crystal  case  theory  remark  result
PhEt overlayer on Mo(110)  1.75 nm² cell, PhEt: ethylbenzene  r2SCAN+rVV10//rev-vdW-DF2  not checked against measurements; at best metastable in rev-vdW-DF2; a forced packing, past saturation  adsorption energy per adsorbate averaged over the adlayer, 3.4 per square nanometre, negative if bound -1.62 eV
atomic zinc adsorbed as a layer on Ru(0001)  simulation cell of 1.02 nm² in the surface plane  RPBE//rev-vdW-DF2  not checked against measurements  adsorption energy per adsorbate averaged over the adlayer, 1.0 per square nanometre, negative if bound -1.18 eV; adsorption energy per adsorbate averaged over the adlayer, 15.7 per square nanometre, negative if bound -1.45 eV